| Crystal | Space group | Case | Functional | Result | measured |
|---|---|---|---|---|---|
| ScCu₂LuO₄ | Pnnm | spin-unpolarized | r2SCAN | D_calc 6.28 g/cc; cohesive energy 6.01 eV/atom | - |
| UOTe | P4/nmm | - | r2SCAN | D_calc 10.20 g/cc; cohesive energy 5.93 eV/atom; Fermi-level density of states 0.23 per eV per atom | density = 10.55 g/cm³ (tetragonal) |
| TlAsSe2 | P21 | - | r2SCAN | D_calc 6.05 g/cc; cohesive energy 2.76 eV/atom | - |
| zinc blende BePo | - | - | r2SCAN | D_calc 7.16 g/cc; energy relative to the most stable decomposition products -115 meV/atom; cohesive energy 3.11 eV/atom | density = 7.3 g/cm³ (sphalerite) |